Computed values

trigonal Sn$_2$C [P3m1] was studied in SCAN, where its computed band gap equals 0.00 eV.
monoclinic ordered W$_{0.5}$Mo$_{0.5}$GeSi [Cm] was studied in LDA (VWN), where its computed band gap equals 0.00 eV.